Calculations on trigonal W2VNb3 [P3m1, trigonal] with DFT-LDA (remark: doubtful: it includes the strain energy of another functional's geometry) yield a V2W–Nb2W mixing energy (P-3m1 endmembers as reference) of 28.52 meV atom⁻¹.
With TPSS, we obtain for trigonal W2V3Nb [P3m1, trigonal] (remark: doubtful: it includes the strain energy of another functional's geometry) a V2W–Nb2W mixing energy (P-3m1 endmembers as reference) of 32.50 meV atom⁻¹.